Calculated properties

DFT-r2SCAN run on (100) Sn7In15Mg9BiN32 surface (Cm) finished: surface energy = 1.34 J/m²
r2SCAN+rVV10 with HSE06 band edges run on Fm-3m NaF(100) on I4/mmm Ba2ZrS4(001), fit 2 finished: valence offset (film less substrate) = -4.28 eV, conduction offset (film less substrate) = 3.19 eV
r2SCAN+rVV10 with HSE06 band edges run on Imma SiB3(110) on Pmn21 Cu3PSe4(010) finished: valence offset (film less substrate) = -0.877 eV, conduction offset (film less substrate) = 0.241 eV
r2SCAN+rVV10 run on Nb3Ge(100) [Pm-3n]/NaF(100) [Fm-3m] interface (remark: this method failed a lab check: work of separation) finished: work of separation = 0.640 J/m²
DFT-PBEsol run on TaIrCa2O6 (P2_1/c) finished: shear modulus = 77 GPa, Young's modulus = 204 GPa
DFT-r2SCAN run on BeZn2P2 (P42/nmc) finished: formation energy = -0.26 eV per atom
r2SCAN+rVV10 run on Li2Se(110) [Fm-3m]/Zn2SnO4(001) [Imma] [spinel (100)] interface, fit 2 finished: work of separation = 1.19 J/m², shortest distance across = 1.79 Å, interface dipole = 0.0576 eV
r2SCAN+rVV10 with HSE06 band edges run on GdScO3(001) [Pnma]/BaTiO3(010) [Amm2] stack (remark: 4f levels left out) finished: valence offset (film less substrate) = 0.528 eV, conduction offset (film less substrate) = 3.30 eV